First-principles data

YZrF₆ [Fm3̄m], on the lattice of ScZrF6 / MS0 / N(E) within ~0.2 eV of EF: 0.752 states/eV per atom
MnSi2 [P6422] / WC / N(E) within ~0.2 eV of EF: 0.361 states/eV per atom / spin polarization P close to the Fermi level: 88.54 % / maximum spin magnetic moment on a single atom: 1.016 μ_B
Al₃N₂As [I4̄m2], on the lattice of Al3N2P / DFT-LDA / N(E) within ~0.2 eV of EF: 0.111 states/eV per atom
TaRh₂Cu [Fm3̄m] / DFT (PBEsol) / N(E) within ~0.2 eV of EF: 0.250 states/eV per atom / mean carrier speed at the Fermi energy: 4.749 10⁵ m/s / Drude ħω_p (rms average over x, y and z): 3.530 eV / direction-averaged resistivity scaling figure of merit (ρ0λ): 21.94 10⁻¹⁶ Ω m²
Zr₂PdSb₃ [P4̄m2], +3% biaxial strain in the (001) plane, other dimensions held / r2SCAN meta-GGA / N(E) within ~0.2 eV of EF: 0.498 states/eV per atom / strain energy: 28.61 meV atom⁻¹ / average in-plane normal stress (+ tensile, − compressive): 6.325 GPa
MgPd2Cu [Fm-3m] / TPSS / N(E) within ~0.2 eV of EF: 0.180 states/eV per atom / mean carrier speed at the Fermi energy: 9.595 10⁵ m/s
LaCuSb [P6̄m2], on the lattice of LaPtSb / revTPSS / N(E) within ~0.2 eV of EF: 0.817 states/eV per atom / mean carrier speed at the Fermi energy: 3.180 10⁵ m/s
Y₂CuZn [P4/mmm] / WC / N(E) within ~0.2 eV of EF: 0.911 states/eV per atom / mean carrier speed at the Fermi energy: 3.112 10⁵ m/s